a-Ga-Zn-O (cation ratio Ga:Zn = 5:1), Ga atom (bonded to 4 O; 3.33 Å from the defect) at an O vacancy (charge +2; the missing O was bonded to 3 Ga; nearest metals Ga at 2.2 Å, Ga at 2.5 Å, Ga at 2.6 Å, Ga at 3.1 Å and Zn at 3.1 Å) by DFT (r2SCAN) (remark: such values missed their lab check; a learned potential made the glass) → ⁷¹Ga QCC (C_Q) 19.2 MHz, EFG asymmetry parameter η 0.56
a-In-Ga-O (cation ratio In:Ga = 1:5), Ga atom (bonded to 4 O; 3.64 Å from the defect) at an O vacancy holding one H (charge -1; as H on metal; the missing O was bonded to 1 In and 2 Ga; nearest metals Ga at 1.3 Å, Ga at 2.0 Å, In at 2.2 Å, Ga at 3.5 Å and Ga at 3.6 Å) by LAK on r2SCAN geometries (remark: such values missed their lab check; a learned potential made the glass; metals trap two of the electrons, and in HSE06 such forms are almost never as stable as charge +1) → ⁷¹Ga QCC (C_Q) -8.9 MHz
Ga$_{2}$O$_{3}$ in the amorphous phase, Ga atom (bonded to 4 O at 1.79 to 1.89 Å) (the lower in coupling of 2 such), quenched structure 6, no defects by HSE06 on r2SCAN geometries (remark: such values missed their lab check; a learned potential made the glass) → ⁷¹Ga QCC (C_Q) -19.7 MHz
a-Ga-Zn-O (cation ratio Ga:Zn = 2:1), Ga atom (bonded to 4 O and 1 H; to 4 O without the defect; 1.87 Å from the defect) at interstitial H (charge -1; as H on metal; nearest metals Zn at 1.6 Å, Ga at 1.9 Å, Ga at 2.9 Å, Ga at 2.9 Å and Ga at 3.0 Å) by DFT (r2SCAN) (remark: such values missed their lab check; a learned potential made the glass; usually not the lowest form at this charge) → ⁷¹Ga QCC (C_Q) 12.9 MHz, EFG asymmetry parameter η 0.72
amorphous mixed oxide of indium, gallium and zinc in the atomic proportions 1:4:1, Ga atom (bonded to 4 O; 2.25 Å from the defect) at an O vacancy with one H 2.5 Å away (charge +1; as H on metal; the missing O was bonded to 3 Ga; the metals nearest to the vacant site are Ga at 1.8 Å, Ga at 2.2 Å, Ga at 2.3 Å, Zn at 2.8 Å and Ga at 3.1 Å) by HSE06 on r2SCAN geometries (remark: such values missed their lab check; a learned potential made the glass) → ⁷¹Ga QCC (C_Q) 31.7 MHz